DFT results

When a neutral O vacancy ($\mathrm{V_{O}}$) (site 3 of 3) in GeSi$_2$O$_6$ (space group #5) (pure-element reservoirs, 36-atom supercell) is calculated with DFT (PBE) (remark: doubtful: it includes the strain energy of another functional's geometry), the energy of formation is 5.20 eV. When a neutral Mo vacancy ($\mathrm{V_{Mo}}$) in 3R-molybdenum ditelluride (supercell size: 36 atoms, chemical potential limit: Mo-rich) is calculated with r2SCAN+rVV10, the energy of formation is 3.76 eV.